Simulation summary

Calculations on ZrSeTe (P6_3mc, #186) with TPSS (remark: doubtful) yield a density of states within about 0.2 eV of the Fermi level of 0.200 states/eV per atom. Calculations on Ga2AlBAs4 (R3m, #160) with PBEsol (remark: doubtful: the gap is so narrow that the bands may be crossed or inverted) yield a theoretical smallest direct gap of 0.120 eV.